Calculated properties

According to DFT-HSE06, the As-C pair (As_C–C_i) in diamond (C) (energetically preferred configuration in each charge state) (remark: the spin is unsure) has a lowest eigenvalue of the elastic dipole tensor in charge state +1, with the Fermi level at the VBM (positive for lattice expansion) of 43.1 eV, a P_2 (principal elastic dipole components ordered P_1 ≤ P_2 ≤ P_3, positive = expansive), q = +1, E_F = E_VBM of 48.6 eV and a maximum eigenvalue of the elastic dipole tensor P_ij for q = +1 and E_F = E_VBM (positive = expansive) of 93.1 eV. At the DFT-r2SCAN level, an O atom (bonded to 2 Ga and 1 Zn; 2.94 Å from the defect) at an O vacancy (charge +2; the missing O was bonded to 3 Ga; nearest metals Ga at 2.2 Å, Ga at 2.3 Å, Ga at 2.4 Å, Ga at 2.9 Å and Ga at 3.3 Å) in a-Ga-Zn-O (cation ratio Ga:Zn = 5:1) (remark: not checked against measurements; a learned potential made the glass; without the cell's charged background, about 0.2 eV higher per unit of positive charge; with the core hole its sign may differ) shows an O 1s binding energy shift without final-state effects, relative to the O average in the defect-free film of 0.56 eV and an initial-state O 1s core-level binding energy shift relative to the same atom in the defect-free structure of 0.17 eV. At the HSE06 on r2SCAN+rVV10 geometries level, Sr4Ti3O10 in the Ruddlesden-Popper structure with 1 substitutional Ca on the Sr sublattice per 2-formula-unit cell (P1, fully optimized at zero pressure) (remark: not checked against measurements) shows a computed band gap E_g of 3.43 eV. According to HSE06-D3(BJ)//r2SCAN+rVV10, the reaction O-H* + MnCp2 → O-Mn(C5H5)* + CpH (first ligand exchange) on α-cristobalite SiO2(101) terminated by 4.9 non-geminal single silanol groups per nm² (1.63 nm² surface cell) (remark: r2SCAN+rVV10 missed its lab check on barriers; a spin crossing wasn't calculated) has an E_a (relative to the adsorbed state) of 0.04 eV, a relative energy of the transition state (zero = separated reactants) of -0.52 eV, a backward barrier from the adsorbed products of 0.60 eV and an E_a,overall incl. desorption (largest energy increase from any state to a later one) of 0.63 eV. At the r2SCAN with half a core hole level, an O atom (neighbours Ga at 1.84 Å (which has 4 O), Ga at 1.89 Å (4 O), Ga at 1.93 Å (4 O)) in glassy Ga2O3 (defect-free quenched configuration #7, spectral broadening 1 eV, measured ZnO peak used as the energy calibration standard) (remark: not checked against measurements; a learned potential made the glass) shows a peak absorption cross section at the oxygen K edge (1st peak out of 3) of 0.87 Mb, an O K-edge XAS intensity at the top of peak 2 of 3 (as a cross section) of 1.33 Mb and an O K-edge NEXAFS cross section at the 3rd of 3 maxima of 0.54 Mb. According to rev-vdW-DF2 on r2SCAN+rVV10 geometries, one H2 molecule in CaMgSi2O6 with an amorphous structure (remark: not checked against measurements; a learned potential made the glass) has an energy of solution at the energetically preferred site (w.r.t. the free gas, negative means bound, median of 5 model cells) of 0.01 eV. At the harmonic transition-state theory on optB88-vdW//rev-vdW-DF2 level, the elementary step CH3NH2* + * → CH2NH2* + H* on NiAl(100) with Al termination (remark: the same calculation in rev-vdW-DF2 missed its lab check on barriers) shows a log10 k_fwd (s⁻¹) at 200 °C of 0.5, a log10 k_fwd (s⁻¹) at 300 °C of 2.6, a log10 k_fwd (s⁻¹) at 400 °C of 4.0, a log10(k_rev/s⁻¹) at 300 °C, per site at unit coverages of -3.7 and a log10 of the reactive sticking coefficient at 300 °C of -1.8. According to DFT-r2SCAN, dissolved In in cubic NiSi2 [Fm-3m] (element-rich limits at μ_i = μ_i(pure element) or where a vacancy formation energy reaches zero, other compounds neglected) (remark: this method missed its lab check; this route is in doubt) has an equilibrium activation energy for diffusion by the Si vacancy mechanism, relative to its most stable site (Ni-rich limit) of 1.20 eV and an equilibrium activation energy for diffusion by the Si vacancy mechanism, relative to its most stable site (Si-rich limit) of 1.36 eV. According to HISS, a vacancy of Al in θ-Al2O3 [C2/m] (on the Al site with 4 O neighbours at a mean 1.77 Å, net spin 2 μB at charge -1 and 1 μB at charge -2, in a metastable form at charge -2) (remark: such values missed their lab check) has a vertical transition energy for radiative electron capture, initial charge state -1 of 3.12 eV, an E_opt (vertical), electron photoionization to the conduction band from charge -2 of 6.32 eV, a vertical emission energy for radiative hole capture at charge state -2 of 1.52 eV and a vertical valence-band-to-defect transition energy, initial charge -1 of 4.72 eV. At the rev-vdW-DF2 level, F diffusion along the coincidence interface of Rh(111) with two sheets of graphene (supercell with 13:16 surface unit cells, rotation angle 13.9°, in-plane strains in graphene of -1.6% and -1.6%) (remark: the same calculation in r2SCAN missed its lab check; an idealized interface) shows an activation energy for diffusion along [-101] (including any defect formation energy) of 0.35 eV, an activation energy for diffusion along [1-21] (including any defect formation energy) of 0.35 eV, a change in diffusion activation energy from bulk to boundary (direction of lowest activation energy) of -2.02 eV and a Q_gb − Q_v + E_seg (minimum over directions, E_seg < 0 for segregation) of -5.08 eV. At the r2SCAN+rVV10 level, a C atom (in C2H3O2; bonded to 3 H and C) of reacted acetic acid (split into C2H3O2 (on Si) and H (on N)) on pristine (10-10) facet of β-phase Si3N4 (surface coverage 0.76 nm⁻²) (remark: other products may be lower) shows a d(C–H) of 1.09 angstrom, a C-C bond distance of 1.48 angstrom and a height along the surface normal, measured from the adsorbate-free slab's topmost heavy atom of 4.1 angstrom. According to HSE06 ΔSCF on r2SCAN geometries, the Sn-Sn pair (Sn_Hf–Sn_Hf) in monoclinic HfO2 (charge -2, atom: Sn with 6 O at 1.98 to 2.14 Å, part of the defect) (remark: such values missed their lab check, which had only other elements) has a Sn 3d core-level shift with respect to Sn_Hf in the 0 charge state of -0.60 eV.